formula & space group & method & result \\
\hline
GdSc$_{30}$NbTe$_{16}$S$_{32}$ & P1 & DFT-HSE06 & theoretical E$_g$ 1.10 eV \\
Hf$_3$Pb$_2$C$_2$ & C2/m & DFT-r2SCAN & G-modulus 54 GPa; Young's modulus 133 GPa \\
BiCuF$_8$ & P$\bar{1}$ & HSE06+D3 & theoretical E$_g$ 3.54 eV \\
Rb$_4$P$_2$S$_6$ & P2$_1$/c & DFT-HSE06 & theoretical direct band gap 4.09 eV; theoretical band-gap energy (incl. SOC) 4.05 eV \\
Ti$_2$TaO$_3$ & P4/mmm & DFT-r2SCAN & formation enthalpy -2.52 eV/atom \\
Ti$_2$FeCo$_3$GaGe (0001) surface & P3m1 & DFT-r2SCAN & specific surface energy 1.76 J/m² \\
PdTi4Te8 & P-3m1 & DFT-r2SCAN & compression modulus 45 GPa \\
Li$_3$Ga$_5$N$_6$ & Cm & HSEsol & V/N 10.2 Å3/atom \\
Cs$_2$SiSb$_2$ & C2/c & DFT-HSE06 & theoretical E$_g$ 1.23 eV \\
Ta$_4$WGe$_3$ & I4/mcm & DFT-r2SCAN & V/N 16.1 Å3/atom \\
Sr$_5$Ge$_3$ (001) surface & P4/ncc & DFT-r2SCAN & WF 3.55 eV \\
TiV2MoO10 & P21 & r²SCAN+U & V/N 15.2 Å3/atom \\